Calculated properties

According to r2SCAN, a carbon–magnesium defect pair (CO–MgHf) in hafnium zirconium oxide HfZrO$_{4}$ in Pc, No. 7 (ordered alloy, ground-state structure in each charge state) (remark: not checked against measurements) has a relaxation volume (charge -1, Fermi level at the valence band top) of 6.0 Å³ and a relaxation volume (charge -1, Fermi level at the conduction band bottom) of 3.9 Å³.
According to LAK on r2SCAN geometries, an O atom (bonded to 3 In and 1 Zn at 2.09 to 2.32 Å) in amorphous InZnO_x (In/Zn = 5/1) (melt-quench model no. 5, without defects) (remark: such values missed their lab check; a learned potential made the glass) has a quadrupole coupling C_Q of ¹⁷O of 1.42 MHz.
At the r2SCAN with HSE06 band edges level, the aluminum interstitial ($\mathrm{Al_{i}}$) in cubic magnesium zinc selenide MgZn$_{3}$Se$_{4}$ in P$\bar{4}$3m, No. 215 (atomically ordered alloy) (remark: a lower state may be missing; the guest may have taken a host atom's site) shows a zero phonon line (electron capture at charge +2) of 1.33 eV, a relaxation energy (electron capture at charge +2) of 0.53 eV, a mean phonon energy (electron capture at charge +2) of 27 meV, a lower bound on the Huang Rhys factor (electron capture at charge +2) of 19.7, a classical barrier to nonradiative capture (electron capture at charge +2) of 0.30 eV and an emission width at 300 K (electron capture at charge +2) of 0.41 eV.
According to HSE06 on r2SCAN geometries, an O atom (bonded to 2 Ga and 1 Zn; 3.68 Å from the defect) at an O vacancy (charge 0; the missing O was bonded to 2 Ga and 1 Zn; nearest metals Ga at 1.7 Å, Zn at 1.9 Å, Ga at 2.9 Å, Ga at 3.0 Å and Ga at 3.6 Å) in amorphous GaZnO_x (Ga/Zn = 1/1) (remark: such values missed their lab check; a learned potential made the glass; includes a lasting rearrangement of the glass) has a quadrupole coupling C_Q of ¹⁷O of 6.02 MHz.
According to PBEsol ΔSCF on r2SCAN+rVV10 geometries, a surface Ga atom (bonded to 3 N, and to Cl of the adsorbate; 1.6 Å below the adsorbate-free surface's top heavy atom) beside reacted HfCl4 (turned into Cl4FHf (with F from the slab, on F and Ga)) on GaN(10-10), with one F on each top Ga and one H on each top N (coverage = 1.01/nm2) (remark: its lab check passed, but had no case like this; other products may be lower) has a core-level Ga 2p3/2 binding-energy shift (relative to the substrate's own line) of 0.41 eV.
At the r2SCAN+rVV10 level, polar orthorhombic (Pca21) ZrO$_{2}$ with Tb on 6.25% of the cation sites and compensating vacancies on 1.56% of the O sites (0 GPa, one Zr$_{30}$Tb$_{2}$O$_{63}$ quasirandom supercell, spatially uniform +P to −P switching, cross-plane oxygen motion through Pbcm) (remark: this method missed its lab check; real films switch at far lower fields) shows an intrinsic coercive field from the path's steepest slope (forward) of 15.1 MV/cm and an intrinsic coercive field from the path's steepest slope (backward) of 13.8 MV/cm.
According to PW6B95-D3(BJ)//ωB97X-D3(BJ), Cu(Me-amd)(g) + O(g) → Cu(CH$_{3}$NC(CH$_{2}$)NCH$_{3}$)(g) + OH(g) (Me-amd: N,N'-dimethylacetamidinate) (remark: the same calculation in ωB97M-V missed its lab check on transition metals' reaction enthalpies) has a reaction enthalpy at 298 K of -27.7 kJ/mol.
At the optB88-vdW//rev-vdW-DF2 level, TaI5 adsorbed on Al-terminated Al3Ta(110) precovered with 7.2 CH3 per nm² (1.4 nm² cell) (remark: the same calculation in rev-vdW-DF2 missed its lab check on clean surfaces; the layer has a lower arrangement that the search missed) shows an adsorption energy (negative if bound) of -0.78 eV.
According to LAK, orthorhombic lutetium palladium telluride Lu$_{7}$Pd$_{2}$Te$_{2}$ in Imm2, No. 44 (crystal structure from r2SCAN, cell edges a, c, b in order of increasing length) has a ballistic conductance per area (across the (001) plane) of 0.136 ×10¹⁵ S/m², a ballistic conductance per area (across the (100) plane) of 0.459 ×10¹⁵ S/m², a ballistic conductance per area (across the (010) plane) of 0.105 ×10¹⁵ S/m², a ballistic conductance per area (across the (110) plane) of 0.445 ×10¹⁵ S/m², a ballistic conductance per area (across the (101) plane) of 0.426 ×10¹⁵ S/m² and a ballistic conductance per area (across the (011) plane) of 0.132 ×10¹⁵ S/m².
At the r2SCAN+rVV10 level, a gain peak (mostly the O-H stretch of hydrogen-bonded OH bonded to Si) in the infrared difference spectrum (after less before, reacting groups only, field normal to the surface, 20 cm-1 line width) of the step O-HfCl3* + O → O-HfOCl2* + Cl (earlier: HfCl4 binds at O-H and loses Cl as HCl) on low-cristobalite SiO$_{2}$(101) (single-silanol coverage: 4.9 nm⁻²) (simulation cell of 1.6 nm²) (remark: such values missed their lab check in r2SCAN+rVV10; the product may have lower forms) shows a harmonic wavenumber of 3373 cm-1.
At the CCSD(T)//ωB97X-D3(BJ) level, the gas-phase dissociation SnCl2(OMe2) → SnCl(OMe2) + Cl (remark: not checked against measurements) shows a bond dissociation energy at 0 K of 4.11 eV.
At the G0W0@ωB97X-D3(BJ)//ωB97X-D3(BJ) level, gaseous Ga(SiH3)3 (name: tris(silyl)gallium) (remark: not checked against measurements) shows a binding energy of occupied level 2 (counted from the highest, with levels of like energy grouped) of 12.5 eV, a binding energy of occupied level 3 (counted from the highest, with levels of like energy grouped) of 13.7 eV, a binding energy of occupied level 4 (counted from the highest, with levels of like energy grouped) of 17.6 eV, a binding energy of occupied level 5 (counted from the highest, with levels of like energy grouped) of 18.2 eV and a binding energy of occupied level 6 (counted from the highest, with levels of like energy grouped) of 26.0 eV.
According to r2SCAN on HSE06 geometries, a molybdenum atom occupying a tin lattice site (MoSn) in rutile SnO$_{2}$ in P4$_{2}$/mnm, No. 136 (charge +1, spin 1/2, about D2h symmetry, nucleus: O with 3 Sn at 2.06 to 2.07 Å, 4.97 Å from the atom with the most spin, mean of 4 alike) (remark: in a test radical the isotropic part was over 25% off the all-electron value) has an isotropic ¹⁷O hyperfine coupling a of -1.34 MHz and an axial ¹⁷O hyperfine coupling b (A∥ = a + 2b) of -0.31 MHz.
At the PBEsol (partly with r2SCAN force constants) + T-matrix and Boltzmann transport level, the copper interstitial ($\mathrm{Cu_{i}}$) in diamond (C) (charge state q = 0, spin S = 1/2, defect density 1×10²⁰ cm⁻³) (remark: the same calculation in r2SCAN missed its lab check; leaves out scattering by the defect's spin or reorientation; rough, as its electronic state depends on the k-points; the force constants are rough) shows a mean phonon-defect scattering rate from the force-constant change alone (4 THz) of 2.0 ns⁻¹, a mean phonon-defect scattering rate from the force-constant change alone (6 THz) of 16 ns⁻¹, a mean phonon-defect scattering rate from the force-constant change alone (8 THz) of 100 ns⁻¹, a mean phonon-defect scattering rate from the force-constant change alone (12 THz) of 190 ns⁻¹, a mean phonon-defect scattering rate from the force-constant change alone (16 THz) of 190 ns⁻¹ and a mean phonon-defect scattering rate from the force-constant change alone (24 THz) of 170 ns⁻¹.
At the harmonic transition-state theory on RPBE//rev-vdW-DF2 level, the reaction I2* → 2 I* on Si-terminated MnP-type RhSi(011) (axes b < a < c) precovered with 8.8 Cl per nm² (1.58 nm² cell) (remark: the saddle has no imaginary mode on a rigid slab; any barrier to entering the layer is left out) shows a log10 of the reaction probability per collision from the gas (300 °C, if the layer doesn't block it) of -17.4.
According to PBEsol on HSE06 geometries, a chromium atom occupying a germanium lattice site (CrGe) in rutile GeO$_{2}$ in P4$_{2}$/mnm, No. 136 (charge 0, spin 1, about D2h symmetry, nucleus: Ge with 6 O at 1.86 to 1.91 Å, 2.87 Å from the atom with the most spin, mean of 2 alike) has a net spin on the atom (in its Voronoi cell) of 0.011 electrons.